Calculated properties

Formula	Symmetry	System	Theory	Volume [Å³ per atom]
Al3PAsSb	Cm, #8	pressure: 1.5 GPa	GGA-PBEsol	23.5